Computed values

- BaAlSi4O3N5 (space group Cmc21), T = 600 K: r2SCAN median heat-carrier MFP 1.5 nm, median group velocity of heat-carrying phonons 2.3 km s⁻¹, median lifetime of the phonons responsible for heat conduction 0.68 ps
- Nd4N2Se3 (space group C2/c), T = 600 K: r2SCAN κ_L 1.1 W/m-K, isotopically pure κ_ph 1.1 W/m-K, κ_L at 100 nm grain size 0.95 W/m-K, lattice thermal diffusivity (D_lat) 0.66 mm²/s, C_V/V 1.67 MJ/(m³ K), specific-heat-weighted anharmonic phonon linewidth in percent of frequency 3.7
- LaYO2(O2) (space group Cm): r2SCAN static relative permittivity 14
- L10 FePd (space group P4/mmm), at 600 K: r2SCAN median heat-carrier MFP 4.1 nm, median group velocity of heat-carrying phonons 2.7 km s⁻¹, median lifetime of the phonons responsible for heat conduction 1.5 ps
- ZrCoBi (space group F-43m): r2SCAN (remark: signs depend on the cell's orientation) second-harmonic generation coefficient d14 -49.1 pm/V
- Cs2Ge2S5 (space group C2/c): r2SCAN+rVV10 largest phonon frequency in the Brillouin zone 474 cm-1, maximum ω_LO(Γ) 473 cm-1, average phonon frequency 186 cm-1, T_D derived from the average phonon frequency 357 K, maximum phonon gap 130 cm-1, zero-point energy (ZPE) 34.6 meV per atom
- MgZn2TeO6 (space group C2/c), T = 300 K: r2SCAN median heat-carrier MFP 35 nm, median group velocity of heat-carrying phonons 2.8 km s⁻¹, median lifetime of the phonons responsible for heat conduction 11 ps
- LaAs2P (space group Pm), holes: HSE06+SOC peak τ-scaled power factor σS²/τ at 300 K under the constraint abs(S) ≥ 100 μV K⁻¹ 9.1 ×10¹⁰ W/(m K² s)